First-principles data

Hf3Ge2 in P4/mbm, -2% (110) biaxial strain; GGA-PBEsol; volume: 17.9 Å³ per atom